Computed values

With r²SCAN, we obtain for MoFe2Pt5 (Pbam) a magnitude of the Mo spin magnetic moment with spin-orbit coupling of 0.73 μ_B and a magnitude of the Fe spin magnetic moment with spin-orbit coupling of 3.36 μ_B.

With r²SCAN, we obtain for Na3Cr3SiS8 (R-3m) a volume of 18.7 Å^3/atom.

With r²SCAN, we obtain for ScHfAs2 (R-3m, #166) a reflectance at 450 nm of 41 %, a reflectance at 550 nm of 36 %, a reflectance at 633 nm of 34 % and a reflectance at 650 nm of 33 %.

Calculations on Ba2MnF6 (P-3m1, #164) with r²SCAN+U yield an in-plane (ab) hole effective mass of 8.3 m_e.